Calculated properties

## MgYPdRh [F-43m]
PBEsol results
calculated Eg: 0.00 eV

## titanium disulfide [Cm, No. 8]
HISS results
remark: doubtful
calculated Eg: 0.96 eV
experimental value: TiS2 (P-3m1): band gap 0.2 eV (approximate, degenerate semiconductor)

## Ag2Al2Se3S [C2, No. 5]
HSE06 results
calculated Eg: 2.48 eV

## Sr6S5 [C2/m, No. 12], on the lattice of Ca6S5
revTPSS results
calculated Eg: 0.00 eV

## AuMnS2 [R-3m], on the lattice of AuCoS2
HSE06 results
remark: doubtful: the cells may be in different spin or electronic states, so their differences needn't come from the stated change
calculated Eg: 1.38 eV

## NbS2Cl2 [C2/m, No. 12]
LDA results
calculated Eg: 1.33 eV
experimental value: band gap 1.89 eV (single crystal, 298 K, indirect, optical absorption)

## boron phosphide [R-3m, No. 166]
HSE06 results
calculated Eg: 1.50 eV
experimental value: BP (F-43m): band gap 2.0 eV (298 K)

## HfZrTiS6 [P312]
LDA results
calculated Eg: 0.43 eV

## Hg4SSe3 [P-43m]
r2SCAN results
calculated Eg: 0.00 eV

## BaPdCuGa [R3m], -3% biaxial strain in the (0001) plane
r2SCAN+SOC results
calculated Eg: 0.00 eV

## Li4HF3 [Pm-3m, No. 221]
DD-r2SCANH results
calculated Eg: 11.49 eV

## Sn2HgO2Cl2 [C2/m]
vdW-DF3-opt1 results
calculated Eg: 1.75 eV

## KGeP [P63mc]
LDA (VWN) results
calculated Eg: 0.64 eV

## aluminum niobate [P2/c, No. 13]
LDA results
calculated Eg: 3.01 eV

## Ba5Sb4O15 [P-3m1, No. 164]
HLE17 results
calculated Eg: 0.00 eV

## BaSI [Immm]
r2SCAN results
calculated Eg: 2.66 eV